gas-phase reaction SiMe2Cl2 + H2O → SiMeCl2(OH) + CH4 by transition-state theory on CCSD(T)//PBE0-D3(BJ) (remark: not checked against measurements; the barrier from the reactants' complex may be much higher) -> log10 of the pseudo-first-order rate coefficient (s⁻¹) at 200 °C under 100 Pa of the co-reactant -19.6, log10 of the pseudo-first-order rate coefficient (s⁻¹) at 300 °C under 100 Pa of the co-reactant -15.8, log10 of the pseudo-first-order rate coefficient (s⁻¹) at 400 °C under 100 Pa of the co-reactant -13.1
clean Si(001)-2×1, reaction SiH4(g) → SiH3* + H* (dissociative adsorption) at neighbouring atoms of two dimers in one row (bare Si and bare Si), 2.36 nm² cell by transition-state theory on rev-vdW-DF2//r2SCAN+rVV10 (remark: r2SCAN+rVV10 missed its lab check on barriers; a state with two lone dangling bonds may have a lower, spin-polarized form) -> common logarithm of the rate constant in s⁻¹ for the adsorbed reactant to cross the barrier at 800 °C 10.7, common logarithm of the rate constant in s⁻¹ for the adsorbed reactant to cross the barrier at 1000 °C 11.0
zinc blende GeSi, Mn atom occupying a Ge lattice site by DD-RSH-CAM (remark: less sure for a partly filled d or f shell; a charge may not be stable; this method missed its lab check) -> (-1/-2) double acceptor level above the valence band 0.82 eV, (-1/-2) double acceptor level below the conduction band 0.19 eV
aqueous oxidation of the Si-Si bond of Si(OSiH3)3-SiH3 (a cluster model of silicon under its native oxide) by HO2⁻, multistep oxidation in 1 M etchant with 3 extra explicit solvent waters by PBE0-D3(BJ)/SMD//B3LYP-D4 (remark: this method missed its lab check; rough, as its top isn't a saddle) -> Gibbs energy of activation at 25 °C taken as the largest increase from the reactants or any preceding minimum 40.1 kJ mol⁻¹, log10 k (Eyring, per bond, k in s⁻¹, 25 °C, 1 M etchant) 5.8
the gas-phase dissociative ionization e⁻ + YCl2(NHMe) → YCl(NHMe) + Cl⁺ + 2 e⁻ by CCSD(T)//ωB97X-D3(BJ) (remark: not checked against measurements) -> thermodynamic threshold energy at 0 K 18.28 eV
amorphous InGaZnO4 (cooled at 270 K/ps), O atom (bonded to 1 Ga and 3 Zn; to 1 Ga and 2 Zn without the defect; 2.84 Å from the defect) at interstitial H (charge -1; as a hydroxyl; nearest metals Ga at 2.6 Å, Zn at 2.6 Å, Ga at 2.7 Å, Zn at 2.7 Å and In at 3.0 Å) by r2SCAN meta-GGA (remark: such values missed their lab check; a learned potential made the glass; it may ionize in a larger cell; metals trap two of the electrons, and in HSE06 such forms are almost never as stable as charge +1; includes a lasting rearrangement of the glass) -> oxygen-17 quadrupolar coupling C_Q -1.80 MHz, EFG asymmetry parameter η 0.62
intermetallic SrGa2 (P6/mmm) by PBEsol + Boltzmann transport with electron-phonon scattering (remark: the same calculation in r2SCAN missed its lab check) -> phonon-limited electrical resistivity along a at 295 K 24.4 μΩ-cm, electrical resistivity due to phonon scattering at 295 K, current along c 55.9 μΩ-cm, phonon-limited electrical resistivity at 295 K from the direction-averaged conductivity 30.0 μΩ-cm, carrier mean free path of the electrons at 295 K, as the ρλ product over the electron-phonon resistivity 6.45 nm
sigma-3 asymmetric tilt grain boundary (77-5)/(-1 -1 11) with tilt axis [1-10] in fcc Al by PBEsol + Landauer transport (remark: the same calculation in r2SCAN missed its lab check) -> specific resistance 0.219 fΩ m², mean electron reflection probability for incidence from the (77-5) grain 23.1 %, mean electron reflection probability for incidence from the (-1 -1 11) grain 26.4 %, Landauer–Büttiker conductance per unit area 1.131 ×10¹⁵ S/m²